RuIrGaAl (space group F4̄3m) was studied in r2SCAN, where its wavelength (dip in reflectance) equals 670 nm and its reflectance (dip in reflectance) equals 27 %.
CoIn₂ (space group P4/mmm) was studied in r2SCAN, where its wavelength (dip in reflectance) equals 440 nm and its reflectance (dip in reflectance) equals 44 %.
Within r2SCAN, Mg₄CuZn₂ (space group R3̄m) is found to have a wavelength (dip in reflectance) of 700 nm and a reflectance (dip in reflectance) of 65 %.
Ba₂Pd₂Bi (space group Immm) was studied in r2SCAN+rVV10, where its wavelength (dip in reflectance) equals 730 nm and its reflectance (dip in reflectance) equals 37 %.
Y₆GeAs₅ (space group C2/m) was studied in r2SCAN, where its wavelength (dip in reflectance) equals 500 nm and its reflectance (dip in reflectance) equals 30 %.
SrMg₂Au₄Al (space group R3̄m) was studied in r2SCAN, where its wavelength (dip in reflectance) equals 650 nm and its reflectance (dip in reflectance) equals 63 %.
Within r2SCAN, Mo₂P₃ (space group C2/m) is found to have a wavelength (dip in reflectance) of 530 nm and a reflectance (dip in reflectance) of 42 %.
Within r2SCAN, SrZrPt2Zn2 (space group P-3m1) is found to have a wavelength (dip in reflectance) of 480 nm and a reflectance (dip in reflectance) of 44 %.